Calculated properties

compound & symmetry & case & method & remark & result \\
\hline
monoclinic Ga$_3$As$_2$Sb (010) & Cc, monoclinic & 3.6 Å film & PBEsol & - & theoretical minimum direct band gap 1.759 eV \\
trigonal ordered Hf$_{0.5}$Ti$_{0.5}$S$_2$ & P-3m1, trigonal & substitutional Sn impurity at the Ti site, 1 in 4 & HSE06 & doubtful & theoretical largest eigenvalue gap in the neighborhood of the Fermi level 0.357 eV \\